DFT results

r2SCAN+rVV10//rev-vdW-DF2 predicts that adsorbed HCO on chd-precovered (1.2 nm⁻²) Ru(10-15) (1.69 nm² cell, chd: 1,3-cyclohexadiene) (remark: the same calculation in rev-vdW-DF2 missed its lab check on clean surfaces) has a reaction energy to form it from the gases CH4, H2O and H2 of 0.90 eV.